First-principles data

When a neutral Sb-on-B antisite (next to 2 P and 2 Sb) in B4P2AsSb (P-4m2) (32-atom cell) is calculated with GGA-PBEsol, the computed energy separation between the highest filled and lowest empty states is 0.000 eV.
When the neutral F vacancy (site 1 of 3) in a sheet of Ge2SnF8 (33-atom cell) is calculated with HISS, the computed energy separation between the highest filled and lowest empty states is 2.356 eV, the total magnetic moment per cell is 1 μB and the largest on-site spin moment is 0.235 μB.
We ran HSE06 on Al substituting for Mg in MgZn2Te3 (P21) (1 in 4) and found that its computed energy separation between the highest filled and lowest empty states is 0.000 eV.
We ran GGA-PBEsol on the neutral P vacancy in In2Ga4PSb5 (P3m1) (48-atom cell) (remark: doubtful: the moment doesn't fit the electron count, so bands are partly filled on this k-mesh) and found that its computed energy separation between the highest filled and lowest empty states is 0.000 eV.
When the neutral O vacancy (site 2 of 2) in Ti2VO6 (P4_2/mnm) (36-atom cell) is calculated with HSE06, the computed energy separation between the highest filled and lowest empty states is 0.683 eV, the total magnetic moment per cell is 6 μB and the largest on-site spin moment is 1.508 μB.
When a neutral Ga-on-P antisite (site 2 of 2) in Ga2NP (Cm) (32-atom cell) is calculated with GGA-PBEsol, the computed energy separation between the highest filled and lowest empty states is 0.000 eV.
When the neutral O vacancy (site 1 of 4) in HCuTlSO5 (P2_1/m) (36-atom cell) is calculated with r²SCAN (remark: doubtful: two programs disagree under PBEsol), the computed energy separation between the highest filled and lowest empty states is 0.932 eV.
When a Ti-on-Sc substitution in MgScZrIr (F-43m) (25% Ti) is calculated with r2SCAN+SOC, the computed energy separation between the highest filled and lowest empty states is 0.000 eV.
We ran r²SCAN on an Au-on-Ge substitution in phenacite-type trigermanium tetranitride (1 in 18) and found that its computed energy separation between the highest filled and lowest empty states is 0.487 eV.
When a Pb-on-In substitution (site 1 of 8) in In8P2As3Sb3 (Cm) (1 in 24) is calculated with GGA-PBEsol, the computed energy separation between the highest filled and lowest empty states is 0.000 eV.
We ran HSE06+D3(BJ) on a neutral native Pt interstitial in ordered PtS0.8Se1.2 (P-3m1) (60-atom cell) and found that its computed energy separation between the highest filled and lowest empty states is 0.193 eV.
We ran LDA on a Sn-on-Ga substitution (next to 4 As) in In2GaAs2Sb (Pmm2) (1 in 4) and found that its computed energy separation between the highest filled and lowest empty states is 0.000 eV.
We ran HSE06 on a neutral Fe vacancy (site 2 of 3) in Li4NbFe3O12 (P2) (40-atom cell) (remark: not the ground state) and found that its computed energy separation between the highest filled and lowest empty states is 0.435 eV, its total magnetic moment per cell is 20 μB and its largest on-site spin moment is 2.566 μB.
When a B-on-Si substitution in dibarium silicate (P2_1/m) (1 in 8) is calculated with DD-r2SCANH, the computed energy separation between the highest filled and lowest empty states is 4.126 eV, the total magnetic moment per cell is 1 μB and the largest on-site spin moment is 0.646 μB.
When LaAuBi (P6_3/mmc) is calculated with HISS, the computed energy separation between the highest filled and lowest empty states is 0.000 eV.
When a Ca-on-Cu substitution (site 2 of 2) in Cu2ZnGeTe4 (I-4) (1 in 8) is calculated with HSE06, the computed energy separation between the highest filled and lowest empty states is 0.000 eV.
We ran r²SCAN on ordered Cd0.2Hg0.8Te (I-4) and found that its computed energy separation between the highest filled and lowest empty states is 0.000 eV.
We ran LDA on Pb substituting for Pd in PdSe2 (Pa-3) (12.5% Pb) and found that its computed energy separation between the highest filled and lowest empty states is 0.000 eV.
When neutral antisite Sb on the Ga sublattice (site 1 of 3) in In3Ga3As4Sb2 (Pmm2) (24-atom cell) is calculated with N12, the computed energy separation between the highest filled and lowest empty states is 0.000 eV.
We ran HSE06 on a F-on-O substitution (site 2 of 4) in cupric selenate (P-1) (1 in 24) and found that its computed energy separation between the highest filled and lowest empty states is 2.110 eV, its total magnetic moment per cell is 5 μB and its largest on-site spin moment is 0.781 μB.
We ran PBE0 on Hg6S2Se3Te (P-4m2) and found that its computed energy separation between the highest filled and lowest empty states is 0.042 eV.
We ran r2SCAN+rVV10+SOC on In14SnAs11Sb2 (P1) and found that its computed energy separation between the highest filled and lowest empty states is 0.000 eV.
When V substituting for Zn (4-fold site) in Zn2Mo3O8 (P63mc) (1 in 4) is calculated with r²SCAN (remark: doubtful: a label or description may not fit the structure that was computed), the computed energy separation between the highest filled and lowest empty states is 0.000 eV.
When a Fe-on-Rh substitution in Rb2K2RhO4 (C2/m) (1 in 4) is calculated with GGA-PBEsol, the computed energy separation between the highest filled and lowest empty states is 0.153 eV.